DFT results

At the PBEsol ΔSCF on r²SCAN geometries level, P on Te's site in zinc-blende CdTe in F-43m (charge -1, atom: Cd with 1 P at 2.51 Å and 3 Te at 2.90 Å, 2.5 Å from the defect) (remark: such values missed their lab check, which had only other elements) shows a Cd 3d BE shift vs. pristine crystal of -0.50 eV.